- HgCo15(CO3)16 [R-3]: r2SCAN+U shear modulus G 57 GPa, Young's modulus 148 GPa
- Cu₄In₃AlSe₈ [P1, #1]: DFT-r2SCAN shear modulus G 25 GPa, Young's modulus 67 GPa
- Tb₄Zn₅Ge₆ [Cmc2₁, #36]: DFT-r2SCAN shear modulus G 43 GPa, Young's modulus 110 GPa
- zircon LuVO₄: r2SCAN+rVV10 shear modulus G 59 GPa, Young's modulus 157 GPa
- HgSnSbP [Cc, #9]: r2SCAN+rVV10 shear modulus G 25 GPa, Young's modulus 64 GPa
- LaAlTeO₆ [P312, #149]: DFT-r2SCAN shear modulus G 66 GPa, Young's modulus 172 GPa
- HfN [P63/mmc]: DFT-r2SCAN shear modulus G 190 GPa, Young's modulus 464 GPa [lab value: HfN (Fm-3m): Young's modulus 420 GPa (ceramic, 298 K, 5% porosity); HfN (rock salt, Fm-3m): shear modulus 174 GPa]
- V2CdC [P63/mmc]: DFT-r2SCAN shear modulus G 85 GPa, Young's modulus 210 GPa
- GeF₃ [Fm3̄m, #225]: DFT-r2SCAN shear modulus G 19 GPa, Young's modulus 53 GPa
- Pd5SbSe [P4/mmm]: DFT-r2SCAN shear modulus G 27 GPa, Young's modulus 76 GPa
- Cu2ZrSe3 [C2/m]: DFT-r2SCAN shear modulus G 24 GPa, Young's modulus 63 GPa
- Hf₂InB [P6₃/mmc, #194]: DFT-r2SCAN shear modulus G 71 GPa, Young's modulus 176 GPa
- Cu₂₃NiO₂₄ [P1̄, #2]: r2SCAN+U shear modulus G 29 GPa, Young's modulus 81 GPa
- CaCdO₂ [P4/mmm, #123]: r2SCAN+rVV10 shear modulus G 71 GPa, Young's modulus 182 GPa
- InGa₂As₃ [Cc, #9]: DFT-r2SCAN shear modulus G 40 GPa, Young's modulus 100 GPa
- BaErAl₃SiO₃N₄ [P6₃mc, #186]: r2SCAN+rVV10 shear modulus G 100 GPa, Young's modulus 250 GPa
- Co₃Si₂ [P3̄m1, #164]: DFT-r2SCAN shear modulus G 121 GPa, Young's modulus 306 GPa
- MgNi₂O₄ [I4₁/amd, #141]: r2SCAN+U+rVV10 shear modulus G 63 GPa, Young's modulus 169 GPa
- VAl8 [I4/mmm]: DFT-r2SCAN shear modulus G 32 GPa, Young's modulus 87 GPa
- Mg2TiRh3 [P-3m1]: DFT-r2SCAN shear modulus G 77 GPa, Young's modulus 199 GPa
- LuMgCuAs₂ [P3m1, #156]: DFT-r2SCAN shear modulus G 45 GPa, Young's modulus 111 GPa
- TiZn₃Ga₃ [R3̄m, #166]: DFT-r2SCAN shear modulus G 54 GPa, Young's modulus 135 GPa
- AgNi₇Ta₁₆O₄₈ [P1̄, #2]: r2SCAN+U shear modulus G 91 GPa, Young's modulus 238 GPa
- Y3MnB7 [Cmcm]: DFT-r2SCAN shear modulus G 150 GPa, Young's modulus 345 GPa
- BaS2 [C2/c]: r2SCAN+rVV10 shear modulus G 14 GPa, Young's modulus 38 GPa
- Ba₇Sr₅Mo₄N₁₆ [P2₁, #4]: DFT-r2SCAN shear modulus G 29 GPa, Young's modulus 74 GPa
- Sr₂CuIrO₆ [I4/m, #87]: r2SCAN+U shear modulus G 54 GPa, Young's modulus 144 GPa
- Dy2FeN3 [Immm]: DFT-r2SCAN shear modulus G 124 GPa, Young's modulus 307 GPa
- Eu4H9 [I4/mmm]: DFT-r2SCAN shear modulus G 38 GPa, Young's modulus 90 GPa
- h-BN: r2SCAN+D4 shear modulus G 99 GPa, Young's modulus 242 GPa [lab value: Young's modulus 85.91 GPa (hexagonal, ceramic, 296 K, hot-pressed, anisotropic, parallel direction); BN (cubic, F-43m): shear modulus 405 GPa (polycrystal, 298 K, binderless sintered, grain size 2-12 um)]
- hexagonal ZrO [P6̄2m, #189]: r2SCAN+rVV10 shear modulus G 129 GPa, Young's modulus 323 GPa
- Mg₂GaSbN₄ [Pc, #7]: DFT-r2SCAN shear modulus G 75 GPa, Young's modulus 192 GPa